DFT results

n = 2 Ruddlesden–Popper phase SrPr2Al2O7 was studied in HSE06 (remark: 4f levels left out), where its computed least direct gap equals 4.96 eV.